Calculated properties

With r2SCAN meta-GGA, we obtain for an ordered alloy formed by replacing 1 out of every 16 Mo atoms with Si in Mo (Im-3m, No. 229) (neutral Mo15Si cell of symmetry Pm-3m, in tension along [100], other stresses relaxed) a transverse strain (perpendicular to the load and to [010], at 15% tensile strain) of -4.6 %.
Calculations on Al(C2H5)3 adsorbed on Al-terminated γ-TiAl(110) precovered with 6.6 C2H5 per nm² (1.37 nm² cell) with optB88-vdW//rev-vdW-DF2 (remark: the same calculation in rev-vdW-DF2 missed its lab check on clean surfaces; the surface itself rearranges; an adsorbed state may be short-lived; it may split as it lands; may include a further rebuilding of the surface; it binds differently on the clean surface) yield a change in adsorption energy from the clean surface (positive if weaker) of 0.24 eV.